ordered CsNa<sub>0.5</sub>Li<sub>1.5</sub>Sb in Pm was studied in r²SCAN, where its r2SCAN band gap without spin-orbit coupling equals 1.17 eV.
Within r²SCAN, Cs<sub>2</sub>Cu<sub>2</sub>TiSe<sub>4</sub> in P4<sub>2</sub>/mcm is found to have a r2SCAN band gap without spin-orbit coupling of 1.57 eV.
Rb2MgBr4 in P21/m was studied in r²SCAN, where its r2SCAN band gap without spin-orbit coupling equals 4.83 eV.
C<sub>7</sub>H<sub>17</sub>NaO<sub>10</sub> in P2<sub>1</sub> was studied in r²SCAN, where its r2SCAN band gap without spin-orbit coupling equals 5.21 eV.
Within r²SCAN, C<sub>14</sub>H<sub>14</sub>CdN<sub>4</sub>O<sub>4</sub> in Iba2 is found to have a r2SCAN band gap without spin-orbit coupling of 3.07 eV.
Within r²SCAN, C<sub>8</sub>H<sub>6</sub>O<sub>6</sub>Pb in P-1 is found to have a r2SCAN band gap without spin-orbit coupling of 2.98 eV.
Within r²SCAN, Ba3P2S8 in P21/c is found to have a r2SCAN band gap without spin-orbit coupling of 2.55 eV.
Within r²SCAN, FrCu(SO<sub>4</sub>)<sub>2</sub> in P-1 is found to have a r2SCAN band gap without spin-orbit coupling of 1.16 eV.
Experimentally, Y2Ti2O5S2 (I4/mmm) has a band gap of 1.9 eV. Within r²SCAN, yttrium titanium oxysulfide (Y<sub>2</sub>Ti<sub>2</sub>O<sub>5</sub>S<sub>2</sub>) in I4/mmm is found to have a r2SCAN band gap without spin-orbit coupling of 1.14 eV.
Within r²SCAN, Ca3Al2Si3O12 in Ia-3d is found to have a r2SCAN band gap without spin-orbit coupling of 5.87 eV.
Tl<sub>3</sub>IBr<sub>2</sub> in Immm was studied in r²SCAN, where its r2SCAN band gap without spin-orbit coupling equals 2.24 eV.
Within r²SCAN, orthorhombic Ca<sub>3</sub>AsN is found to have a r2SCAN band gap without spin-orbit coupling of 1.26 eV.
Within r²SCAN, boroethane (B<sub>2</sub>H<sub>6</sub>) in P2<sub>1</sub>/c is found to have a r2SCAN band gap without spin-orbit coupling of 5.78 eV.
AgAl5Te8 in C2 was studied in r²SCAN, where its r2SCAN band gap without spin-orbit coupling equals 1.22 eV.
TlSc<sub>5</sub>S<sub>8</sub> in C2/m was studied in r²SCAN, where its r2SCAN band gap without spin-orbit coupling equals 1.80 eV.
ordered Sc<sub>0.25</sub>Al<sub>0.75</sub>N in Cm was studied in r²SCAN, where its r2SCAN band gap without spin-orbit coupling equals 4.26 eV.